Calculated properties

compound & symmetry & case & theory & remark & result & experiment \\
\hline
Y5Te & P4/mmm & (110) surface, 5.4 Å film & r2SCAN+D3(BJ) & - & WF 3.10 eV & - \\
K1 La1 O6 Zr2 & I4̄2m, tetragonal & - & PBEsol & - & E_form -3.26 eV/atom & - \\
Cd1 Hg4 Se2 Te3 & I4̄m2, tetragonal & (100) facet, film thickness 9.0 Å & PBEsol & - & valence band maximum below the vacuum level 5.07 eV & - \\
C1 S3 Sc4 & I4/mmm, tetragonal & (100) facet, film thickness 5.0 Å & HISS & - & calculated bandgap energy 0.00 eV & - \\
Al3 Ga2 N5 & C2/m, monoclinic & point defect Oᵢ⁰, 40-atom host supercell, chemical potentials taken from the elemental phases & HSE06 & doubtful: it includes the strain energy of another functional's geometry & defect formation enthalpy ΔHf 1.71 eV & - \\
platinum(II) sulfide (PtS) & P4₂/m, tetragonal & point defect Zr_Pt (site 1 of 3), 1 out of 16 & MGGAC & - & calculated maximum gap around the Fermi energy 0.591 eV; calculated E_LUMO − E_HOMO 0.000 eV & undoped PtS (P42/mmc): optical gap = 0.8 eV (300 K, direct) \\
rutile titanium dioxide & - & point defect Ge_O, 1 out of 32 & r2SCAN & - & calculated E_LUMO − E_HOMO 0.000 eV & - \\
N1 Y2 & R3̄m, rhombohedral & - & r2SCAN & - & a-axis length 3.510 Å; unit-cell edge length c 17.68 Å; crystallographic density Dx 5.064 g cm⁻³; average nearest-neighbor distance 2.426 Å; shortest interatomic distance 2.426 Å & - \\
Pt1 Sc1 Sn1 & P6₃mc, hexagonal & (101̄0) facet, film thickness 7.8 Å & r2SCAN & - & average nearest-neighbor distance 2.688 Å; distance between the top and bottom atomic planes of the slab 6.726 Å; shortest interatomic distance 2.629 Å & - \\
Ga2 S2 Se3 & Cm, monoclinic & - & PBEsol & doubtful: the cell and its end members may not have kept one structure & mixing enthalpy with respect to I4/m Ga₂Se₅ and I4/m Ga₂S₅ -26.40 meV atom⁻¹ & - \\
magnesium orthotitanate (Mg₂TiO₄) & P1̄, triclinic & - & PBEsol & - & average volume per atom 11.6 Å³/atom & - \\
Au1 Cs2 O4 Pd1 & Amm2, orthorhombic & point defect Csᵢ⁰, 32-atom host supercell, chemical potentials taken from the elemental phases & r2SCAN & - & defect formation enthalpy ΔHf -2.11 eV & - \\
As1 Ca1 H1 Zn1 & R3̄m, rhombohedral & - & PBEsol & - & E_form -0.69 eV/atom & - \\
Co3 Ir1 Si2 & Pmc2₁, orthorhombic & point defect Oᵢ⁰, 24 atoms/cell & HSE06 & - & electronic density of states near the Fermi level (within about 0.4 eV) 0.231 states/eV per atom; spin polarization around the Fermi energy 10.53 %; net spin magnetisation per cell 14.32 Bohr magnetons; largest local magnetic moment (spin contribution) 1.857 Bohr magnetons & - \\
Ag2 S3 Si1 & Cmc2₁, orthorhombic & point defect Fe_Si, 1 out of 6 & r2SCAN & - & a-axis length 11.48 Å; lattice constant b 7.009 Å; unit-cell edge length c 6.372 Å; mean dopant-site bond length (CN = 4) 2.257 Å; volumetric strain based on volume per atom 0.184 % & - \\
Al4 Co3 & R3̄m, rhombohedral & (101̄1) facet, film thickness 3.4 Å & EAM (force field) & - & specific surface energy 2.73 J m-2 & - \\
Al4 As6 Ga3 Sb1 & Imm2, orthorhombic & point defect Ga_Al⁰ (site 1 of 4), 28-atom host supercell, chemical potentials taken from the elemental phases & r2SCAN & - & defect formation enthalpy ΔHf 0.36 eV & - \\
Ge2 Mo1 Si2 W1 & Amm2, orthorhombic & point defect V_Mo⁰, 36-atom host supercell, chemical potentials taken from the elemental phases & r2SCAN & - & defect formation enthalpy ΔHf 2.89 eV & - \\
CuAl2-type AgIn₂ & - & point defect Au_Ag, 1 out of 8 & HSE06 & - & energy of substitution -0.45 eV & - \\
Rb2LiAlF6 & P-3m1 & (11-20) surface, 5.9 Å film & PBEsol & - & electron affinity (EA) 1.39 eV & - \\
Ca2 Ga2 Sr1 & I4/mmm, tetragonal & - & PBEsol & without LO-TO splitting & ω_max(Γ) 216 cm⁻¹ & - \\
Ge2 Mo1 Zr2 & P4/mbm, tetragonal & point defect Ti_Zr, 1 out of 12 & r2SCAN+SOC & doubtful: it includes the strain energy of another functional's geometry & energy of substitution 0.56 eV & - \\
Nb2 S1 Se1 Te2 & P3m1, trigonal & - & HSE06+D3(BJ) & doubtful: the cell's symmetry or starting geometry may have kept it from a lower structure & electronic density of states near the Fermi level (within about 0.4 eV) 0.534 states/eV per atom & - \\
La1 Na2 S4 Y1 & P2/m, monoclinic & - & vdW-DF2 & - & E_form -2.12 eV/atom & - \\